DFT results

Crystal & Case & Functional & Remark & Result \\
\hline
gas-phase electron-impact dissociative ionization BeF + e⁻ → F⁺ + Be + 2e⁻ & - & ωB97M-V//ωB97X-D3(BJ) & not checked against measurements & 0 K thermochemical threshold energy 23.11 eV \\
gaseous OsO & name: osmium monoxide & PBE0-D3(BJ)//ωB97X-D3(BJ) & a ground state's spin is unsure; lacks the spin-orbit correction & IE_v 9.11 eV \\
alpha-Al2O3 & N_O-V_O pair, charge +3, atom: Al with 3 O at 1.75 to 1.76 Å and 1 N at 1.80 Å, 1.8 Å from the defect & HSE06 ΔSCF on r²SCAN geometries & such values missed their lab check, which had only other elements & ΔE_B(Al 2p) relative to the perfect crystal 0.75 eV \\
gas-phase reaction B(NHMe)3 → BH(NHMe)2 + HN=CH2 & - & transition-state theory on ωB97M-V//PBE0-D3(BJ) & not checked against measurements & common logarithm of the unimolecular rate coefficient in the high-pressure limit (s⁻¹), 200 °C -22.7; common logarithm of the unimolecular rate coefficient in the high-pressure limit (s⁻¹), 300 °C -16.5; common logarithm of the unimolecular rate coefficient in the high-pressure limit (s⁻¹), 400 °C -12.2 \\
T-phase (P42/nmc) HfO2 (110) film with 6 layers of metal ions and vacuum on both sides & orientation given for a 3.6 × 3.6 × 5.2 Å bulk cell, 1 × 2 nitrogen atoms replacing 1 × 3 oxygen atoms per 26 Å² cell on each face & r²SCAN on r²SCAN+rVV10 geometries & not checked against measurements; it may have no barrier to the lower form; only metastable & γ_surf (mean of both faces, relative to the crystal and free NH3 and H2O at 0 K) 4.96 J m⁻²; excess energy over the bulk monoclinic (P21/c) polymorph and free NH3 and H2O molecules at 0 K 1490.0 meV per cation; absolute vacuum-level difference between the two surfaces 0.00 eV \\
rock-salt TiN(001) barrier layer of 2 atomic planes between fcc Rh(111) leads & bottom-to-top order, 16:11:16 commensurate interface supercell (surface cells per layer), max. strain 1.6%, layer-to-layer twist of close-packed rows 4°, then 4°, top and bottom electrodes aligned & RPBE & the same calculation in r2SCAN missed its lab check; an idealized interface & adhesion energy between the TiN and the upper Rh 1.36 J m⁻² \\
amorphous InGaZnO_x (In/Ga/Zn molar ratio 2/1/1) & Ga atom (bonded to 4 O; 3.28 Å from the defect) at interstitial H (charge -1; as a hydroxyl; nearest metals In at 2.4 Å, In at 2.6 Å, Zn at 2.6 Å, In at 2.6 Å and In at 3.3 Å) & r2SCAN meta-GGA & not checked against measurements; a learned potential made the glass; it may ionize in a larger cell; metals trap two of the electrons, and in HSE06 such forms are almost never as stable as charge +1; without the cell's charged background, about 0.2 eV higher per unit of positive charge; with the core hole its sign may differ & Ga 1s binding energy shift without final-state effects, relative to the Ga average in the defect-free film -0.10 eV; initial-state Ga 1s core-level binding energy shift relative to the same atom in the defect-free structure 0.04 eV \\
the aqueous conversion of [MoCl(OH)5]²⁻ (octahedral, triplet) to [MoOCl(OH)3]²⁻ (trigonal bipyramidal, triplet) & balanced by liquid water & LC-ωPBE-D3(BJ)/SMD//B3LYP-D4 with no outer waters & not checked against measurements & Gibbs energy change under standard-state conditions at 25 °C 20.9 kJ/mol \\